When the neutral point defect V(Si) in diamond cubic Si (No. 227) (supercell of 54 atoms) is calculated with r2SCAN (remark: doubtful), the cell spin magnetic moment is 0.249 Bohr magnetons and the largest local spin magnetic moment μ_spin is 0.018 Bohr magnetons.
We ran EAM (force field) on Mo2W3(100) surface (No. 12) (19.2 Å slab) and found that its specific surface energy is 3.01 J/m2.
We ran LDA on the point defect In(Mo) in MoTe4Ti (No. 187) (on 1 of 4 sublattice sites) and found that its electronic density of states near the Fermi level (within about 0.4 eV) is 0.696 states/eV per atom.
We ran r²SCAN+D4 on the neutral point defect O(i) in MgO3Zn2 (No. 8) (supercell size: 36 atoms, reference: pure elements) (remark: doubtful: it includes the strain energy of another functional's geometry) and found that its formation energy is 1.46 eV.
We ran PBE+D3(BJ) on a nanosheet of Ga2SeTe (No. 156) (thickness 1 layer) and found that its cleavage energy is 0.31 J/m2.
We ran r2SCAN on Li2BrCl (P4/mmm) and found that its mean electronic dielectric constant ε∞ is 3.016, its n∞ (orientational average) is 1.737 and its signed birefringence (nε − nω) is -0.006.
In the lab, Sb (R-3m) shows a work function of 4.56 eV (approximate, photoelectric threshold). When rhombohedral Sb(10-11) surface (18.0 Å slab) is calculated with PBE, the vacuum work function is 4.49 eV.
When the (11-20) surface of CSi3 (P3m1) (6.7 Å film) is calculated with PBE (remark: doubtful: it includes the strain energy of another functional's geometry), the specific surface energy is 0.69 J/m2.
When the neutral point defect V(Se) (site 1 of 4) in Se8Sn3Ti (No. 164) (supercell size: 36 atoms, reference: pure elements) is calculated with PBE+D3(BJ), the formation energy is 1.30 eV.
We ran r²SCANh on CdN2RbY (No. 16) and found that its calculated E_gap is 1.13 eV.
When O2Ti (rutile, P42/mnm) is measured, the electron affinity is 4 eV. We ran r2SCAN on the (101) face of rutile (O2Ti) (9.9 Å slab) and found that its electron affinity (EA) is 4.49 eV.
When AlAs6Ga2In3 (No. 1) is calculated with PET-OMat-S (machine-learned potential), the V/N is 26.5 Å³/atom.